{"compound": "hexagonal BaAl2O4(10-11) surface", "space_group": "P63, #173", "system": "top layer O, then 2 O, from the bulk band edges", "method": "HSE06", "E_vac − E_VBM [eV]": 6.90}
{"compound": "LaGaOS2(011) surface", "space_group": "Pbcm, #57", "system": "top layer GaS, then La, from the bulk band edges", "method": "r2SCAN", "E_vac − E_VBM [eV]": 5.38}